Simulation summary

The reaction [C2H5S]* + Mo(CO)6 → [C2H5S]Mo(CO)5* + CO at a full inhibitor layer of diethyl sulfide (bound by Et2S → C2H5S* + C2H5*; 2.2 per nm²), less one molecule per cell, on clean TiN(100) surface (1.78 nm² surface unit cell) was studied in rev-vdW-DF2//r²SCAN+rVV10 (remark: not checked against measurements; an unconfirmed saddle), where its saddle-point energy relative to the isolated reactants equals 0.22 eV and its activation energy from the adsorbed state equals 1.00 eV.
Within transition-state theory on optB88-vdW//r²SCAN+rVV10, the reaction O-H* + HfCl4 → O-HfCl3* + HCl at a full inhibitor layer of butanethiol (bound by BuSH + OH* → C4H9S* + H2O; 3.8 per nm²), less one molecule per cell, on hydroxylated monoclinic HfO2(-111), with 2.3 terminal OH and 2.3 bridging OH per nm² (1.31 nm² cell, gas at 10 Pa) (remark: not checked against measurements; from a constrained structure, not a true saddle; with estimated vibrations) is found to have a log10 of the net rate per site in s⁻¹ at 150 °C, ignoring competing reactions of 4.1, a log10 of the net rate per site in s⁻¹ at 250 °C, ignoring competing reactions of 4.1 and a log10 of the net rate per site in s⁻¹ at 350 °C, ignoring competing reactions of 4.1.
Within transition-state theory on optB88-vdW//r²SCAN+rVV10, the reaction O-H* + RuCpEt(CO)2 → O-Ru(C5H5)(CO)2* + C2H6 (RuCpEt(CO)2 = dicarbonyl(cyclopentadienyl)(ethyl)ruthenium) at a full inhibitor layer of bis(dimethylamino)dimethylsilane (bound by SiMe2(NMe2)2 + H* → SiC4H12N* + C2H7N; 2.1 per nm²) on amorphous SiO2 with 4.1×10¹⁴ OH/cm² (1.45 nm² periodic slab, gas held at 10 Pa) (remark: not checked against measurements; a structure isn't fully relaxed; from a constrained structure, not a true saddle; one patch of a glass that a learned potential made; the final products' energy is unknown; the slab has a lower form; with estimated vibrations) is found to have a log10 of the net rate per site in s⁻¹ at 150 °C, ignoring competing reactions of -31.4, a log10 of the net rate per site in s⁻¹ at 250 °C, ignoring competing reactions of -25.6 and a log10 of the net rate per site in s⁻¹ at 350 °C, ignoring competing reactions of -21.7.
The reaction Ir(MeCp)(chd) → Ir(chd)* + MeCp* (Ir(MeCp)(chd) = (1,3-cyclohexadiene)(methylcyclopentadienyl)iridium) on pristine Ru(0001) (1.01 nm² periodic slab, gas held at 10 Pa) was studied in transition-state theory on rev-vdW-DF2//r²SCAN+rVV10 (remark: this method missed its lab check on sticking probabilities; a higher saddle may lie on the way; crowded by its periodic images), where its base-10 logarithm of the reverse rate coefficient in s⁻¹ at 250 °C equals 5.4 and its decadic logarithm of the reaction probability per incident molecule at 250 °C equals 0.0.
Within r²SCAN+rVV10, dichlorobis(cyclopentadienyl)hafnium adsorbed on a full inhibitor layer of butanethiol (bound by BuSH → C4H9S* + ½ H2; 6.1 per nm²), less one molecule per cell, on pristine W(110) (1.48 nm² surface unit cell) (remark: not checked against measurements; the reference layer relaxed to a lower form) is found to have a molecular E_ads, negative for exothermic adsorption of -0.63 eV.
Within transition-state theory on r²SCAN+rVV10, the reaction [C6H6N]* + Ru(EtCp)(dmpd) → dmpd* + [C6H6N]Ru(EtCp) (Ru(EtCp)(dmpd) = (2,4-dimethylpentadienyl)(ethylcyclopentadienyl)ruthenium) at a full inhibitor layer of aniline (bound by aniline → C6H6N* + ½ H2; 5.4 per nm²), less one molecule per cell, on pristine Cu(111) (1.48 nm² periodic slab, gas held at 10 Pa) (remark: not checked against measurements; a higher saddle may lie on the way; a surface atom is drawn up, over an unknown barrier; no saddle was found; the products lie above the transition state; with estimated vibrations) is found to have a log10 of the net rate per site in s⁻¹ at 150 °C, ignoring competing reactions of -52.4, a log10 of the net rate per site in s⁻¹ at 250 °C, ignoring competing reactions of -42.1 and a log10 of the net rate per site in s⁻¹ at 350 °C, ignoring competing reactions of -35.1.